Computed values

Formula, Space group, System, Theory, Remark, Result
NiPd5, P4/mmm, "double counting: fixed, kelvin: 600", r2SCAN+DMFT at 600 K with a fixed double counting, -, "proportion of states on the magnetic ions at the poorer edge of the DMFT band gap, defined as 0 if the gap is absent or set by a broad band 0.00 %"
PtBiSb(100), P2_13, sites: 2, the study of adsorption in the RPA (on RPBE's orbitals and r2SCAN's structures), -, CO adsorption energy E_ads calculated within the random-phase approximation (RPA) -0.51 eV
A15 Mo3Os(321), Pm-3n, -, r2SCAN, -, electron work function 4.30 eV
VAl2Ge(213), I4/mmm, -, r2SCAN, -, electron work function 4.41 eV
RbCu2Ga3O6, R-3m, -, "r2SCAN, quasi-harmonic to first order", -, "αV/3 at 300 K (r2SCAN) 8.9 10⁻⁶/K; average linear thermal expansion coefficient from 300 to 1000 K calculated with r2SCAN 10.4 10⁻⁶/K; average Grüneisen parameter at 300 K (r2SCAN) 1.37; αV BT (300 K, r²SCAN) 3.88 MPa/K; αa (300 K, r2SCAN) 9.2 10⁻⁶/K; coefficient of thermal expansion αb in the b direction at 300 K calculated with r2SCAN 9.2 10⁻⁶/K"
Hf3Si4AsTe, Cmcm, -, r2SCAN, -, modulus of rigidity 78 GPa; elastic modulus 191 GPa
RbTlTi2O5, C2/m, -, r2SCAN, -, E_f -2.68 eV per atom
HfTi2Al(041), Cmcm, -, r2SCAN, -, surface energy σ 1.97 J/m²
Tl3Al5O12, Ia-3d, -, r2SCAN, with spin-orbit coupling, decomposition energy (negative if stable) 42 meV atom⁻¹
KLu2CuS4(011), Cmcm, -, r2SCAN, -, surface energy σ 0.66 J/m²
ZrTa2C(021), Cmmm, -, r2SCAN, -, surface energy σ 2.60 J/m²
KMgAs, P4/nmm, -, HSE06, -, calculated min. direct gap 2.06 eV; calculated band gap with SOC 1.92 eV